formula  symmetry  system  method  remark  ¹⁷O Fermi contact term [MHz]  electron–nuclear dipolar coupling constant T for ¹⁷O (A∥ = A_iso + 2T) [MHz]  electric quadrupole interaction constant eQV_zz/h of O-17 [MHz]  N↑ − N↓ in the atom's Voronoi cell [electrons]
o-HfO2  Pca21  aluminum–aluminum defect pair (Al_Hf–Al_Hf), charge -1, spin 1/2, about C1 symmetry, nucleus: O with 1 Al at 1.86 Å and 1 Hf at 2.20 Å, with the most spin  DD-PBE0 on HSE06 geometries  this charge is never the stable one; the electron may be partly the host's own  -44.5  -111  -11.7  0.713